According to ωB97X-D3(BJ), gaseous AgBr (name: silver monobromide) has an interatomic distance d(Ag-Br) of 2.406 Å. At the ωB97X-D3(BJ) level, gaseous AgBr⁺ (doublet, cation of: silver monobromide) shows an interatomic distance d(Ag-Br) of 2.555 Å.